Simulation summary

DFT (r2SCAN) run on amorphous phase of In-Ga-Zn-O with 2:3:1 cation stoichiometry, O atom (bonded to 1 In and 2 Ga; 3.93 Å from the defect) at an O vacancy holding two H (charge 0; as two H on metals; the missing O was bonded to 1 In and 2 Ga; nearest metals Ga at 2.0 Å, In at 2.1 Å, Ga at 2.5 Å, In at 3.0 Å and Ga at 3.4 Å) (remark: not checked against measurements; a learned potential made the glass; with the core hole its sign may differ) finished: initial-state chemical shift of the O 1s binding energy from its mean in the defect-free film = -0.33 eV, initial-state oxygen 1s core-electron binding energy minus that of the same atom without the defect = 0.14 eV
DFT (r2SCAN) run on amorphous indium gallium oxide with an atomic In:Ga ratio of 1:1, O atom (bonded to 1 In and 2 Ga; 3.51 Å from the defect) at interstitial H (charge +1; as a hydroxyl; nearest metals In at 2.7 Å, In at 2.7 Å, In at 2.8 Å, Ga at 3.0 Å and Ga at 3.4 Å) (remark: not checked against measurements; a learned potential made the glass; without the cell's charged background, about 0.2 eV higher per unit of positive charge; with the core hole its sign may differ) finished: initial-state chemical shift of the O 1s binding energy from its mean in the defect-free film = 0.95 eV, initial-state oxygen 1s core-electron binding energy minus that of the same atom without the defect = 0.30 eV
DFT (r2SCAN) run on amorphous indium gallium oxide with an atomic In:Ga ratio of 1:5, O atom (bonded to 1 In and 2 Ga; 3.16 Å from the defect) at interstitial H (charge +1; as a hydroxyl; nearest metals Ga at 2.4 Å, Ga at 2.5 Å, Ga at 2.9 Å, In at 3.0 Å and Ga at 3.1 Å) (remark: not checked against measurements; a learned potential made the glass; includes a lasting rearrangement of the glass; without the cell's charged background, about 0.2 eV higher per unit of positive charge; with the core hole its sign may differ) finished: initial-state chemical shift of the O 1s binding energy from its mean in the defect-free film = -0.08 eV, initial-state oxygen 1s core-electron binding energy minus that of the same atom without the defect = 0.19 eV
DFT (r2SCAN) run on amorphous In-Ga oxide (In:Ga = 2:1), O atom (bonded to 3 In; 2.92 Å from the defect) at an O vacancy with one H 2.6 Å away (charge -1; as H on metal; the missing O was bonded to 2 In and 1 Ga; the metals nearest to the vacant site are In at 1.4 Å, In at 1.9 Å, Ga at 2.2 Å, In at 3.4 Å and In at 3.4 Å) (remark: not checked against measurements; a learned potential made the glass; metals trap two of the electrons, and in HSE06 such forms are almost never as stable as charge +1; without the cell's charged background, about 0.2 eV higher per unit of positive charge; with the core hole its sign may differ) finished: initial-state chemical shift of the O 1s binding energy from its mean in the defect-free film = -0.60 eV, initial-state oxygen 1s core-electron binding energy minus that of the same atom without the defect = -0.20 eV
DFT (r2SCAN) run on amorphous gallium zinc oxide with an atomic Ga:Zn ratio of 5:1, O atom (bonded to 3 Ga; 3.65 Å from the defect) at an O vacancy holding two H (charge +2; as one H on metal and a hydroxyl; the missing O was bonded to 3 Ga; nearest metals Ga at 1.9 Å, Ga at 2.0 Å, Ga at 2.1 Å, Zn at 3.0 Å and Ga at 3.1 Å) (remark: not checked against measurements; a learned potential made the glass; without the cell's charged background, about 0.2 eV higher per unit of positive charge; with the core hole its sign may differ) finished: initial-state chemical shift of the O 1s binding energy from its mean in the defect-free film = -0.33 eV, initial-state oxygen 1s core-electron binding energy minus that of the same atom without the defect = 0.02 eV
DFT (r2SCAN) run on a-Ga₂O₃, O atom (bonded to 3 Ga; 3.43 Å from the defect) at an O vacancy (charge +2; the missing O was bonded to 3 Ga; nearest metals Ga at 1.7 Å, Ga at 2.0 Å, Ga at 2.8 Å, Ga at 3.3 Å and Ga at 3.3 Å) (remark: not checked against measurements; a learned potential made the glass; includes a lasting rearrangement of the glass; without the cell's charged background, about 0.2 eV higher per unit of positive charge; with the core hole its sign may differ) finished: initial-state chemical shift of the O 1s binding energy from its mean in the defect-free film = 0.44 eV, initial-state oxygen 1s core-electron binding energy minus that of the same atom without the defect = 0.07 eV
DFT (r2SCAN) run on amorphous indium zinc oxide with an atomic In:Zn ratio of 1:1, O atom (bonded to 3 In and 1 Zn; 3.12 Å from the defect) at an O vacancy (charge 0; the missing O was bonded to 2 In and 2 Zn; nearest metals In at 1.7 Å, In at 2.0 Å, Zn at 2.1 Å, Zn at 2.5 Å and In at 3.6 Å) (remark: not checked against measurements; a learned potential made the glass; with the core hole its sign may differ) finished: initial-state chemical shift of the O 1s binding energy from its mean in the defect-free film = 0.14 eV, initial-state oxygen 1s core-electron binding energy minus that of the same atom without the defect = 0.06 eV
DFT (r2SCAN) run on amorphous indium zinc oxide with an atomic In:Zn ratio of 2:1, O atom (bonded to 2 In and 2 Zn; 3.99 Å from the defect) at interstitial H (charge -1; as a hydroxyl; nearest metals Zn at 2.4 Å, Zn at 2.6 Å, In at 2.7 Å, In at 2.8 Å and In at 2.8 Å) (remark: not checked against measurements; a learned potential made the glass; it may ionize in a larger cell; metals trap two of the electrons, and in HSE06 such forms are almost never as stable as charge +1; without the cell's charged background, about 0.2 eV higher per unit of positive charge; with the core hole its sign may differ) finished: initial-state chemical shift of the O 1s binding energy from its mean in the defect-free film = 0.18 eV, initial-state oxygen 1s core-electron binding energy minus that of the same atom without the defect = 0.04 eV
DFT (r2SCAN) run on amorphous phase of In-Ga-Zn-O with 3:2:1 cation stoichiometry, O atom (bonded to 3 In and 1 Zn; 2.54 Å from the defect) at interstitial H (charge -1; as a hydroxyl; nearest metals In at 2.4 Å, Zn at 2.4 Å, In at 2.5 Å, Ga at 2.6 Å and In at 3.1 Å) (remark: not checked against measurements; a learned potential made the glass; metals trap two of the electrons, and in HSE06 such forms are almost never as stable as charge +1; without the cell's charged background, about 0.2 eV higher per unit of positive charge; with the core hole its sign may differ) finished: initial-state chemical shift of the O 1s binding energy from its mean in the defect-free film = -0.51 eV, initial-state oxygen 1s core-electron binding energy minus that of the same atom without the defect = -0.27 eV
DFT (r2SCAN) run on amorphous indium gallium oxide with an atomic In:Ga ratio of 1:2, O atom (bonded to 3 In; 3.76 Å from the defect) at an O vacancy holding one H (charge -1; as H on metal; the missing O was bonded to 1 In and 3 Ga; nearest metals Ga at 1.7 Å, Ga at 1.9 Å, Ga at 2.2 Å, In at 2.5 Å and Ga at 3.4 Å) (remark: not checked against measurements; a learned potential made the glass; it may ionize in a larger cell; metals trap two of the electrons, and in HSE06 such forms are almost never as stable as charge +1; without the cell's charged background, about 0.2 eV higher per unit of positive charge; with the core hole its sign may differ) finished: initial-state chemical shift of the O 1s binding energy from its mean in the defect-free film = -0.69 eV, initial-state oxygen 1s core-electron binding energy minus that of the same atom without the defect = -0.15 eV
DFT (r2SCAN) run on amorphous phase of In-Ga-Zn-O with 2:1:3 cation stoichiometry, O atom (bonded to 2 In and 1 Ga; 2.68 Å from the defect) at an O vacancy (charge +2; the missing O was bonded to 2 In and 2 Zn; nearest metals In at 2.3 Å, In at 2.6 Å, Zn at 2.7 Å, Zn at 3.0 Å and Zn at 3.1 Å) (remark: not checked against measurements; a learned potential made the glass; without the cell's charged background, about 0.2 eV higher per unit of positive charge; with the core hole its sign may differ) finished: initial-state chemical shift of the O 1s binding energy from its mean in the defect-free film = 0.16 eV, initial-state oxygen 1s core-electron binding energy minus that of the same atom without the defect = 0.36 eV
DFT (r2SCAN) run on amorphous In-Zn oxide (In:Zn = 1:5), O atom (bonded to 2 In and 2 Zn; 2.79 Å from the defect) at an O vacancy holding two H (charge +2; as one H on metal and a hydroxyl; the missing O was bonded to 2 In and 2 Zn; nearest metals Zn at 1.8 Å, In at 2.4 Å, In at 2.4 Å, Zn at 2.8 Å and Zn at 3.6 Å) (remark: not checked against measurements; a learned potential made the glass; without the cell's charged background, about 0.2 eV higher per unit of positive charge; with the core hole its sign may differ) finished: initial-state chemical shift of the O 1s binding energy from its mean in the defect-free film = -0.14 eV, initial-state oxygen 1s core-electron binding energy minus that of the same atom without the defect = 0.03 eV
DFT (r2SCAN) run on amorphous phase of In-Ga-Zn-O with 1:3:6 cation stoichiometry, O atom (bonded to 1 Ga and 2 Zn; 3.59 Å from the defect) at an O vacancy holding two H (charge +2; as one H on metal and a hydroxyl; the missing O was bonded to 3 In and 1 Zn; nearest metals In at 2.2 Å, In at 2.4 Å, Zn at 2.5 Å, In at 3.1 Å and In at 3.2 Å) (remark: not checked against measurements; a learned potential made the glass; without the cell's charged background, about 0.2 eV higher per unit of positive charge; with the core hole its sign may differ) finished: initial-state chemical shift of the O 1s binding energy from its mean in the defect-free film = -0.16 eV, initial-state oxygen 1s core-electron binding energy minus that of the same atom without the defect = 0.22 eV
DFT (r2SCAN) run on amorphous phase of In-Ga-Zn-O with 5:1:6 cation stoichiometry, O atom (neighbours Zn at 2.01 Å (which has 4 O), In at 2.09 Å (4 O), In at 2.24 Å (5 O), In at 2.28 Å (6 O); 2.61 Å from the defect) at an O vacancy (charge 0; the missing O was bonded to 3 In and 1 Zn; nearest metals Zn at 1.6 Å, In at 2.1 Å, In at 2.3 Å, In at 2.8 Å and In at 2.9 Å) (remark: not checked against measurements; a learned potential made the glass; with the core hole its sign may differ) finished: initial-state chemical shift of the O 1s binding energy from its mean in the defect-free film = 0.65 eV, initial-state oxygen 1s core-electron binding energy minus that of the same atom without the defect = 0.40 eV
DFT (r2SCAN) run on amorphous indium zinc oxide with an atomic In:Zn ratio of 5:1, O atom (bonded to 4 In; 3.63 Å from the defect) at an O vacancy holding two H (charge +2; as one H on metal and a hydroxyl; the missing O was bonded to 3 In; nearest metals In at 2.0 Å, In at 2.3 Å, In at 2.7 Å, Zn at 2.8 Å and In at 3.5 Å) (remark: not checked against measurements; a learned potential made the glass; without the cell's charged background, about 0.2 eV higher per unit of positive charge; with the core hole its sign may differ) finished: initial-state chemical shift of the O 1s binding energy from its mean in the defect-free film = 0.26 eV, initial-state oxygen 1s core-electron binding energy minus that of the same atom without the defect = 0.15 eV
DFT (r2SCAN) run on amorphous gallium zinc oxide with an atomic Ga:Zn ratio of 1:2, O atom (bonded to 2 Ga and 1 Zn; 3.09 Å from the defect) at interstitial H (charge -1; as H on metal; nearest metals Ga at 1.6 Å, Ga at 2.4 Å, Zn at 3.0 Å, Zn at 3.2 Å and Zn at 3.3 Å) (remark: not checked against measurements; a learned potential made the glass; usually not the lowest form at this charge; includes a lasting rearrangement of the glass; without the cell's charged background, about 0.2 eV higher per unit of positive charge; with the core hole its sign may differ) finished: initial-state chemical shift of the O 1s binding energy from its mean in the defect-free film = 0.16 eV, initial-state oxygen 1s core-electron binding energy minus that of the same atom without the defect = 0.00 eV